Computed values

## Pd2CoFeAsP [I2_12_12_1, #24]
HSE06 results
density of states within about 0.4 eV of the Fermi level: 0.372 states/eV per atom

## Zn2MgSe2Te [P2_1, #4]
vdW-DF-cx results
computed widest gap near the Fermi level: 1.052 eV
computed gap between filled and empty levels: 1.052 eV

## HfSeTe [P-3m1]
r²SCAN+D3(BJ) results
energy of formation: -1.3 eV/atom

## PtRh3 [I4/mmm, #139], neutral Rh vacancy (V_{Rh}) (site 2 of 2), 32-atom cell, Pt-rich
HSE06 results
remark: doubtful: it includes the strain energy of another functional's geometry
defect formation energy: 1.5 eV

## K2Pt [Fm-3m], (111) surface, 8.6 Å film
GW (G₀W₀@r²SCAN) results
computed band gap: 2.6 eV

## Ti2ZrCaO7 [C2, #5], P substitutional on O (P_{O}) (site 3 of 4), 1 in 21
r²SCAN+D3(BJ)-ATM results
net spin moment of the cell: 1 μB
largest spin moment on one atom: 0.463 μB

## Cu4As4ClF19 [P1, #1]
r²SCANh results
remark: not the ground state; doubtful
computed widest gap near the Fermi level: 3.013 eV

## GaCu3Mg2 [P6_3/mmc, #194]
r2SCAN results
energy of formation: -0.2 eV/atom

## SnZnAu2Sr [I-4m2, #119]
HISS results
density of states within about 0.2 eV of the Fermi level: 0.400 states/eV per atom

## Ta2Ba3NaO9 [P-3m1, #164], F substitutional on O (F_{O}) (next to 2 Ta), 1 in 18
r2SCAN results
remark: doubtful
density of states within about 0.4 eV of the Fermi level: 0.442 states/eV per atom

## Al3Ga3N4As2 [P3m1, #156], neutral Ga vacancy (V_{Ga}) (next to 4 N), 36-atom cell
PBEsol results
density of states within about 0.4 eV of the Fermi level: 0.101 states/eV per atom

## In2Pt3 [P6_3/mmc, #194], Rh substitutional on Pt (Rh_{Pt}), 1 in 24
r²SCAN+rVV10 results
density of states within about 0.4 eV of the Fermi level: 0.267 states/eV per atom